Computed values

When an yttrium-for-carbon substitution in 4H-SiC (4H, C k site, +3 charge state, off-center Y, resembling a vacancy–interstitial pair, free-carrier scattering neglected, defect concentration 1×10²⁰ cm⁻³) is calculated with HSE06 (partly with r²SCAN force constants) + T-matrix and Boltzmann transport (remark: the same calculation in r2SCAN missed its lab check on dopants that give free carriers; from a small supercell, whose images affect the defect strongly), the avg. phonon-defect scattering rate (ΔM only, f = 2 THz) is 0.65 ns⁻¹, the avg. phonon-defect scattering rate (ΔM only, f = 3 THz) is 4.4 ns⁻¹, the avg. phonon-defect scattering rate (ΔM only, f = 4 THz) is 24 ns⁻¹, the avg. phonon-defect scattering rate (ΔM only, f = 6 THz) is 330 ns⁻¹, the avg. phonon-defect scattering rate (ΔM only, f = 8 THz) is 98 ns⁻¹ and the avg. phonon-defect scattering rate (ΔM only, f = 12 THz) is 69 ns⁻¹.

We ran PBEsol (partly with r²SCAN force constants) + T-matrix and Boltzmann transport on a lanthanum-for-gallium substitution in GaInZnO4 (R3m) (ordered structure, neutral charge state, defect concentration 1×10²⁰ cm⁻³) (remark: the same calculation in r2SCAN missed its lab check; the real, disordered material conducts heat much less well) and found that its avg. phonon-defect scattering rate (ΔM only, f = 0.5 THz) is 0.0062 ns⁻¹, its avg. phonon-defect scattering rate (ΔM only, f = 1 THz) is 0.10 ns⁻¹, its avg. phonon-defect scattering rate (ΔM only, f = 1.5 THz) is 0.63 ns⁻¹, its avg. phonon-defect scattering rate (ΔM only, f = 2 THz) is 2.3 ns⁻¹, its avg. phonon-defect scattering rate (ΔM only, f = 3 THz) is 6.7 ns⁻¹ and its avg. phonon-defect scattering rate (ΔM only, f = 4 THz) is 38 ns⁻¹.

When Nb on Ga's site in beta-Ga2O3 (C2/m) (octahedral Ga site, charge +2, no free-carrier scattering, 1e20 defects/cm³) is calculated with r²SCAN + T-matrix and Boltzmann transport (remark: this method missed its lab check on dopants that give free carriers), the avg. phonon-defect scattering rate (ΔM only, f = 1.5 THz) is 0.052 ns⁻¹, the avg. phonon-defect scattering rate (ΔM only, f = 2 THz) is 0.21 ns⁻¹, the avg. phonon-defect scattering rate (ΔM only, f = 3 THz) is 1.4 ns⁻¹, the avg. phonon-defect scattering rate (ΔM only, f = 4 THz) is 8.2 ns⁻¹ and the avg. phonon-defect scattering rate (ΔM only, f = 6 THz) is 6.0 ns⁻¹.